Simulation summary

Task: estimate the r2SCAN+rVV10 result for α-Al<sub>2</sub>O<sub>3</sub>(0001) following HCl adsorption on the bare surface to θ = 10.2 nm⁻² (cell area 1.37 nm²) (remark: a rebuilt layer, which a real surface needn't reach; from a provisional projection).
Answer: mean ICOHP of the intact back bonds to Al before the modification (surface O bonded to 1 H of the added atoms) -5.44 eV and mean ICOHP of the intact back bonds to Al after the modification (surface O bonded to 1 H of the added atoms) -4.81 eV